Computed values

With r²SCAN+rVV10, we obtain for the reaction Ru(EtCp)* + H2 → RuH(EtCp)* + H* (with that H on an atom that held the fragment) on amorphous HfO2 with 6.7 OH per nm², carrying the product of O-H* + Ru(EtCp)2 → O-Ru(EtCp)* + EtCpH (1.19 nm² cell) (remark: one patch of a glass that a learned potential made; the reference surface relaxed to a lower form) a Bader charge on the reacting O atom in the transition state of -1.29 e and a Bader charge on the reacting Ru atom in the transition state of 0.75 e.
Calculations on the reaction O-H* + SiMe3(NHSiMe3) → O-SiMe3* + SiMe3(NH2) (first ligand exchange) on α-cristobalite SiO2(101) with 4.9 single silanols per nm² (1.63 nm² cell) with r²SCAN+rVV10 yield a Bader charge on the reacting O atom in the transition state of -1.61 e, a Bader charge on the reacting H atom in the transition state of 0.46 e, a Bader charge on the reacting Si atom in the transition state of 2.99 e and a Bader charge on the reacting N atom in the transition state of -1.66 e.